First-principles data

compound; symmetry; case; functional; result
In2Ga5As7; R3m; +1% biaxial strain in the (0001) plane; LDA; "energy relative to the unstrained structure 2.145 meV per atom; average in-plane stress (σxx + σyy)/2 (tensile > 0) 1.409 GPa"
Ga2B2AsSb3; Pm; -; rev-vdW-DF2; calculated E_gap 0.00 eV
O8PbSrY4; No. 38; -; MACE-MPA-0 (machine-learned potential); "G_Hill 36.84 GPa; E_Hill 98.74 GPa; Poisson's ratio from the Hill-averaged bulk and shear moduli 0.340; polycrystalline P-wave velocity 5.064 km s⁻¹; S-wave velocity of the polycrystalline material 2.492 km s⁻¹; ΘD (elastic) 333.6 K"
Mg3O2Se; P-3m1; -; GGA-PBE; cell volume per atom 13.1 Å3/atom